| formula | system | method | out-of-plane distance of the mass center from the middle plane of the sheet [Å] | lateral dist. from CoM to defect center [Å] | Bader charge of the molecule [e] | closest C···C contact between the molecule and the sheet [Å] | d_min(H_mol–O_sheet) [Å] | d_min(H_mol–C_sheet) [Å] |
|---|---|---|---|---|---|---|---|---|
| one CH4 molecule on free-standing graphene with a 16-atom hole (four rings, fused as in pyrene) whose 10 rim atoms are replaced by O | in its physisorption well | r2SCAN+rVV10 | 3.24 | 4.73 | 0.00 | 3.27 | 2.87 | 2.97 |